{"compound": "Ga3InP3Sb", "space_group": "Amm2", "method": "PBEsol", "bulk elastic modulus [GPa]": 70}
{"compound": "Li2Sr2PSb", "space_group": "P-6m2, no. 187", "method": "PET-OMat-S (machine-learned potential)", "elastic tensor component C44 [GPa]": 30.68, "νH": 0.190, "aggregate compressional wave velocity VP [km s⁻¹]": 4.517, "S-wave velocity of the polycrystalline material [km s⁻¹]": 2.795, "Debye temperature from elastic wave velocities [K]": 312.4}